{"formula": "CSi", "sg": "P63mc", "case": "substitutional In on the Si site at the (4,1) stacking fault on the (0001) plane, 4H polytype, Zhdanov stacking sequence running towards the silicon face, in the -1 charge state", "xc": "PBEsol on rescaled r2SCAN geometries (VASP)", "remark": "not checked against measurements; uncertain by about 0.005 eV from the potential step across the fault", "segregation energy (on the site nearest the fault plane, negative if bound, from the bulk's hexagonal site, from the side of the polar fault on which the guest's energy is lower) [eV]": 0.025, "segregation energy (on the lowest site near the fault, negative if bound, from the bulk's hexagonal site, from the side of the polar fault on which the guest's energy is lower) [eV]": -0.067}
{"formula": "Ru", "sg": "Fm-3m", "case": "Os substituting for Ru at an intrinsic stacking fault (ISF) on (111)", "xc": "r2SCAN (VASP)", "remark": "not checked against measurements", "segregation energy (on the site nearest the fault plane, negative if bound) [eV]": -0.012}